{"compound": "tetragonal YPdAuAg intermetallic", "space_group": "I-4m2", "method": "HSE06", "density of states within about 0.4 eV of the Fermi energy [states/eV per atom]": 0.368}